{"compound": "Ba4AsPCl2", "space_group": "P2/m", "method": "HSE06", "computed band gap Eg [eV]": 1.71}
{"compound": "Au2RuMg8", "space_group": "Immm", "method": "r2SCAN", "ε2^inter(3 eV)": 11, "ε2^inter(5 eV)": 3.8}
{"compound": "ordered W0.5Mo0.5F3", "space_group": "R-3", "method": "r2SCAN+U shifted to the HSE06 gap", "direct absorption onset at α = 1 μm⁻¹ [eV]": 3.38, "computed optical absorption onset relative to Eg [eV]": 0.18, "direct absorption onset at α = 10 μm⁻¹ [eV]": 3.60, "optical absorption coefficient for vertical transitions at a wavelength of 589 nm [per μm]": 0.00, "photovoltaic efficiency limit of a 0.5 μm film from direct optical transitions [%]": 1.7}
{"compound": "NaLi2TiCl6", "space_group": "P1", "method": "HSE06", "computed lowest direct bandgap [eV]": 2.74}
{"compound": "Ti4InGaC2", "space_group": "P-6m2", "method": "r2SCAN", "cell volume per atom [Å³/atom]": 14.3}
{"compound": "Cu4Ge", "space_group": "I4/m", "method": "HSE06", "computed band gap Eg [eV]": 0.00}
{"compound": "CrVNb", "space_group": "Imma", "method": "r2SCAN", "free-carrier plasma frequency [eV]": 4.06, "√⟨v_F²⟩ [×10⁵ m/s]": 4.53, "ρλ [×10⁻¹⁶ Ω m²]": 14.4, "plasma frequency along the direction where it is lowest [eV]": 3.83, "largest principal plasma frequency [eV]": 4.35, "best-axis ρλ [×10⁻¹⁶ Ω m²]": 12.6}
{"compound": "Ti2Ta4C3Sb3", "space_group": "C2/c", "method": "r2SCAN", "number of electrons in occupied 5s states per Sb atom": 1.6, "occupied Sb 5s band centre relative to EF [eV]": -10.33, "number of electrons in occupied 5p states per Sb atom": 3.5, "occupied Sb 5p band centre relative to EF [eV]": -3.99}